Simulation summary

With r²SCAN, we obtain for Ca2LaPt (Cmcm) a mean Bader charge on calcium atoms of 1.17 e, a mean Bader charge on lanthanum atoms of 0.20 e and a mean Bader charge on platinum atoms of -2.54 e.